DFT results

With scalar-relativistic LDA, we obtain for an isolated pair of neutral Xe and Pt atoms (lowest electronic state found, spin-unrestricted) (remark: unlike r2SCAN's) a net number of unpaired spins (0.7 Å apart) of 2.
With scalar-relativistic MP2, we obtain for an isolated neutral Co–Cd atom pair (lowest electronic state found, unrestricted calculation) (remark: less sure, as one determinant describes the pair poorly; unlike r2SCAN's) a net number of unpaired spins (1.4 Å apart) of 3.
Calculations on an isolated neutral S–Hf atom pair (lowest electronic state found, unrestricted calculation) with scalar-relativistic MP2 (remark: unlike r2SCAN's) yield a net number of unpaired spins (0.9 Å apart) of 0.00.
With scalar-relativistic LDA, we obtain for an isolated pair of neutral Tc and Pb atoms (lowest electronic state found, spin-unrestricted) (remark: unlike r2SCAN's) a net number of unpaired spins (1.6 Å apart) of 1.
Calculations on an isolated neutral W–Os atom pair (lowest electronic state found, unrestricted calculation) with scalar-relativistic LDA (remark: unlike r2SCAN's) yield a net number of unpaired spins (0.45 Å apart) of 0.00, a net number of unpaired spins (1.3 Å apart) of 0.00, a net number of unpaired spins (1.4 Å apart) of 0.00, a net number of unpaired spins (1.5 Å apart) of 0.00, a net number of unpaired spins (1.8 Å apart) of 0.00 and a net number of unpaired spins (2 Å apart) of 0.00.
With scalar-relativistic Hartree-Fock, we obtain for an isolated neutral Be–Cr atom pair (lowest electronic state found, unrestricted calculation) (remark: unlike r2SCAN's) a net number of unpaired spins (0.45 Å apart) of 2, a net number of unpaired spins (0.5 Å apart) of 2, a net number of unpaired spins (0.6 Å apart) of 2, a net number of unpaired spins (0.7 Å apart) of 2, a net number of unpaired spins (0.8 Å apart) of 2 and a net number of unpaired spins (0.9 Å apart) of 2.
Calculations on an isolated neutral He–W atom pair (lowest electronic state found, unrestricted calculation) with scalar-relativistic r2SCAN yield a net number of unpaired spins (1.8 Å apart) of 6, a net number of unpaired spins (2 Å apart) of 6, a net number of unpaired spins (2.2 Å apart) of 6, a net number of unpaired spins (2.4 Å apart) of 6, a net number of unpaired spins (2.6 Å apart) of 6 and a net number of unpaired spins (2.8 Å apart) of 6.
With scalar-relativistic r2SCAN, we obtain for an isolated pair of neutral Ar and Rh atoms (lowest electronic state found, spin-unrestricted) a net number of unpaired spins (2 Å apart) of 1, a net number of unpaired spins (2.2 Å apart) of 1, a net number of unpaired spins (2.6 Å apart) of 3, a net number of unpaired spins (2.8 Å apart) of 3 and a net number of unpaired spins (3 Å apart) of 3.
With scalar-relativistic PBE0, we obtain for an isolated neutral Mg–Ca atom pair (lowest electronic state found, unrestricted calculation) (remark: unlike r2SCAN's) a net number of unpaired spins (0.125 Å apart) of 0.00, a net number of unpaired spins (0.8 Å apart) of 2, a net number of unpaired spins (0.9 Å apart) of 2, a net number of unpaired spins (1 Å apart) of 2, a net number of unpaired spins (2.2 Å apart) of 2 and a net number of unpaired spins (2.8 Å apart) of 0.00.
Calculations on an isolated neutral Cr–Pd atom pair (lowest electronic state found, unrestricted calculation) with scalar-relativistic ωB97M-V (remark: unlike r2SCAN's) yield a net number of unpaired spins (1.4 Å apart) of 2.
Calculations on an isolated neutral Se–Xe atom pair (lowest electronic state found, unrestricted calculation) with scalar-relativistic ωB97M-V (remark: unlike r2SCAN's) yield a net number of unpaired spins (0.45 Å apart) of 2.
With scalar-relativistic LDA, we obtain for an isolated neutral H–In atom pair (lowest electronic state found, unrestricted calculation) (remark: unlike r2SCAN's) a net number of unpaired spins (0.7 Å apart) of 0.00 and a net number of unpaired spins (0.8 Å apart) of 0.00.
Calculations on an isolated neutral Pd–Lu atom pair (lowest electronic state found, unrestricted calculation) with scalar-relativistic ωB97M-V (remark: unlike r2SCAN's) yield a net number of unpaired spins (0.9 Å apart) of 1.
Calculations on an isolated neutral Ar–Cd atom pair (lowest electronic state found, unrestricted calculation) with scalar-relativistic CCSD(T) (remark: unlike r2SCAN's) yield a net number of unpaired spins (0.4 Å apart) of 2 and a net number of unpaired spins (0.6 Å apart) of 0.00.
Calculations on an isolated neutral Cl–Tl atom pair (lowest electronic state found, unrestricted calculation) with scalar-relativistic r2SCAN yield a net number of unpaired spins (0.3 Å apart) of 2, a net number of unpaired spins (0.35 Å apart) of 2, a net number of unpaired spins (0.4 Å apart) of 2, a net number of unpaired spins (0.45 Å apart) of 2, a net number of unpaired spins (0.5 Å apart) of 2 and a net number of unpaired spins (0.6 Å apart) of 2.
Calculations on an isolated neutral Lu–Au atom pair (lowest electronic state found, unrestricted calculation) with scalar-relativistic CCSD(T) (remark: unlike r2SCAN's) yield a net number of unpaired spins (0.45 Å apart) of 0.00 and a net number of unpaired spins (1.5 Å apart) of 0.00.
Calculations on an isolated neutral Li–Se atom pair (lowest electronic state found, unrestricted calculation) with scalar-relativistic r2SCAN yield a net number of unpaired spins (0.35 Å apart) of 1, a net number of unpaired spins (0.4 Å apart) of 1, a net number of unpaired spins (0.45 Å apart) of 1, a net number of unpaired spins (0.5 Å apart) of 1, a net number of unpaired spins (0.6 Å apart) of 1 and a net number of unpaired spins (0.7 Å apart) of 1.
With scalar-relativistic r2SCAN, we obtain for an isolated neutral Sc–Tl atom pair (lowest electronic state found, unrestricted calculation) a net number of unpaired spins (1.3 Å apart) of 4, a net number of unpaired spins (1.4 Å apart) of 4, a net number of unpaired spins (1.5 Å apart) of 4, a net number of unpaired spins (1.6 Å apart) of 4, a net number of unpaired spins (1.8 Å apart) of 2 and a net number of unpaired spins (2 Å apart) of 2.
Calculations on an isolated neutral B–Cl atom pair (lowest electronic state found, unrestricted calculation) with scalar-relativistic r2SCAN yield a net number of unpaired spins (0.3 Å apart) of 2, a net number of unpaired spins (0.35 Å apart) of 2, a net number of unpaired spins (0.4 Å apart) of 2, a net number of unpaired spins (0.45 Å apart) of 2, a net number of unpaired spins (0.5 Å apart) of 2 and a net number of unpaired spins (0.6 Å apart) of 2.
Calculations on an isolated pair of neutral Be and Mg atoms (lowest electronic state found, spin-unrestricted) with scalar-relativistic MP2 (remark: unlike r2SCAN's) yield a net number of unpaired spins (2 Å apart) of 0.00.
With scalar-relativistic r2SCAN, we obtain for an isolated neutral P–Se atom pair (lowest electronic state found, unrestricted calculation) a net number of unpaired spins (1.1 Å apart) of 1, a net number of unpaired spins (1.2 Å apart) of 1, a net number of unpaired spins (1.3 Å apart) of 1, a net number of unpaired spins (1.4 Å apart) of 1, a net number of unpaired spins (1.5 Å apart) of 1 and a net number of unpaired spins (1.6 Å apart) of 1.
Calculations on an isolated pair of neutral Sr and W atoms (lowest electronic state found, spin-unrestricted) with scalar-relativistic r2SCAN (remark: spin-contaminated, so the true ground state's may differ) yield a net number of unpaired spins (1.5 Å apart) of 0.00, a net number of unpaired spins (1.6 Å apart) of 0.00, a net number of unpaired spins (1.8 Å apart) of 0.00 and a net number of unpaired spins (2.4 Å apart) of 4.
With scalar-relativistic Hartree-Fock, we obtain for an isolated pair of neutral B and Y atoms (lowest electronic state found, spin-unrestricted) (remark: unlike r2SCAN's) a net number of unpaired spins (1.6 Å apart) of 4 and a net number of unpaired spins (1.8 Å apart) of 4.
Calculations on an isolated neutral Mg–Ge atom pair (lowest electronic state found, unrestricted calculation) with scalar-relativistic r2SCAN yield a net number of unpaired spins (1.1 Å apart) of 2, a net number of unpaired spins (1.2 Å apart) of 2, a net number of unpaired spins (1.3 Å apart) of 2, a net number of unpaired spins (1.4 Å apart) of 2, a net number of unpaired spins (1.5 Å apart) of 2 and a net number of unpaired spins (1.6 Å apart) of 2.
Calculations on an isolated neutral Na–Sn atom pair (lowest electronic state found, unrestricted calculation) with scalar-relativistic r2SCAN yield a net number of unpaired spins (0.6 Å apart) of 1, a net number of unpaired spins (0.7 Å apart) of 1, a net number of unpaired spins (0.8 Å apart) of 1, a net number of unpaired spins (0.9 Å apart) of 1, a net number of unpaired spins (1 Å apart) of 1 and a net number of unpaired spins (1.1 Å apart) of 3.
With scalar-relativistic r2SCAN, we obtain for an isolated neutral In–Os atom pair (lowest electronic state found, unrestricted calculation) a net number of unpaired spins (1 Å apart) of 1, a net number of unpaired spins (1.1 Å apart) of 1, a net number of unpaired spins (1.2 Å apart) of 1, a net number of unpaired spins (1.3 Å apart) of 1, a net number of unpaired spins (1.4 Å apart) of 1 and a net number of unpaired spins (1.5 Å apart) of 1.
With scalar-relativistic r2SCAN, we obtain for an isolated pair of neutral Al and Ge atoms (lowest electronic state found, spin-unrestricted) a net number of unpaired spins (1.1 Å apart) of 1, a net number of unpaired spins (1.2 Å apart) of 1, a net number of unpaired spins (1.3 Å apart) of 1, a net number of unpaired spins (1.4 Å apart) of 1, a net number of unpaired spins (1.5 Å apart) of 1 and a net number of unpaired spins (1.6 Å apart) of 1.
With scalar-relativistic r2SCAN, we obtain for an isolated pair of neutral Ar and Mo atoms (lowest electronic state found, spin-unrestricted) a net number of unpaired spins (0.25 Å apart) of 4, a net number of unpaired spins (0.3 Å apart) of 6, a net number of unpaired spins (0.35 Å apart) of 2, a net number of unpaired spins (0.4 Å apart) of 2, a net number of unpaired spins (0.45 Å apart) of 2 and a net number of unpaired spins (0.5 Å apart) of 2.
With scalar-relativistic r2SCAN, we obtain for an isolated neutral V–Cr atom pair (lowest electronic state found, unrestricted calculation) a net number of unpaired spins (0.6 Å apart) of 1, a net number of unpaired spins (0.7 Å apart) of 1, a net number of unpaired spins (0.8 Å apart) of 1, a net number of unpaired spins (0.9 Å apart) of 1, a net number of unpaired spins (1 Å apart) of 1 and a net number of unpaired spins (1.1 Å apart) of 1.
With scalar-relativistic MP2, we obtain for an isolated neutral Li–Ru atom pair (lowest electronic state found, unrestricted calculation) (remark: unlike r2SCAN's) a net number of unpaired spins (1.4 Å apart) of 3.
With scalar-relativistic r2SCAN, we obtain for an isolated neutral Zn–Xe atom pair (lowest electronic state found, unrestricted calculation) a net number of unpaired spins (3.75 Å apart) of 0.00.
With scalar-relativistic r2SCAN, we obtain for an isolated pair of neutral Si and Te atoms (lowest electronic state found, spin-unrestricted) a net number of unpaired spins (0.7 Å apart) of 0.00, a net number of unpaired spins (0.8 Å apart) of 0.00, a net number of unpaired spins (0.9 Å apart) of 0.00, a net number of unpaired spins (1 Å apart) of 0.00, a net number of unpaired spins (1.1 Å apart) of 0.00 and a net number of unpaired spins (1.2 Å apart) of 0.00.